First-principles data

CoSi2 (Fm-3m), unsupported 0.75-nm-thick nanosheet with (110) faces, made, 4 atomic planes, ordered array of 5 O adatoms per nm² on the upper surface
functional: DFT-r2SCAN
z(O) − z(highest film atom): 1.05 Å
shortest O–Si adsorbate–substrate distance: 1.69 Å

Al (Fm-3m), unsupported 0.69-nm-thick nanosheet with (111) faces, made, 3 atomic planes, ordered array of 7.3 O adatoms per nm² on the upper surface
functional: DFT-r2SCAN
z(O) − z(highest film atom): 0.64 Å
shortest O–Al adsorbate–substrate distance: 1.82 Å